Simulation summary

Formula  Case  Theory  Remark  70 eV total electron ionisation (EI) cross-section [Å²]  100 eV total electron ionisation (EI) cross-section [Å²]  200 eV total electron ionisation (EI) cross-section [Å²]  500 eV total electron ionisation (EI) cross-section [Å²]  1000 eV total electron ionisation (EI) cross-section [Å²]
gaseous Zn(dmae)2  name: bis(2-dimethylaminoethoxo)zinc  binary-encounter-Bethe (BEB) theory on Hartree-Fock orbitals with an ωB97M-V threshold  not checked against measurements  29.4  29.5  24.6  15.1  9.39
gaseous PtBr(CO)2  name: bromodicarbonylplatinum  binary-encounter-Bethe (BEB) theory on Hartree-Fock orbitals with an ωB97M-V threshold  not checked against measurements; Hartree-Fock's electronic state may differ from DFT's  14.0  13.8  11.4  6.89  4.23
gaseous InH(NH2)2  name: diamidohydridoindium  binary-encounter-Bethe (BEB) theory on Hartree-Fock orbitals with an ωB97M-V threshold  not checked against measurements  9.64  9.53  7.85  4.81  2.98
gaseous MoOCl(OH)  name: chloro(hydroxo)oxomolybdenum  binary-encounter-Bethe (BEB) theory on Hartree-Fock orbitals with an ωB97M-V threshold  not checked against measurements; Hartree-Fock's electronic state may differ from DFT's  9.90  9.93  8.27  5.05  3.11